Simulation summary

Task: estimate the DFT (PBEsol) result for Sc2HfN (Immm).
Answer: lowest zone-center optical phonon frequency (negative if imaginary) 159.2 cm-1

Q: What does r2SCAN meta-GGA give for Al$_3$In$_2$Sb$_4$As (R3m)?
A: The lowest zone-center optical phonon frequency (negative if imaginary) is 30.27 cm-1.

Q: What does r2SCAN meta-GGA give for ordered GaP$_{0.8}$Sb$_{0.2}$ (I-4m2)?
A: The lowest zone-center optical phonon frequency (negative if imaginary) is 58.17 cm-1.

Q: What does r2SCAN+D3(BJ)-ATM give for lithium niobite (NbLiO$_2$) (uniaxially strained by -2% along [11-20])?
A: The lowest zone-center optical phonon frequency (negative if imaginary) is 73.59 cm-1, the one-third of the trace of the high-frequency dielectric tensor is 8.198 and the direction-averaged n(0) is 2.863.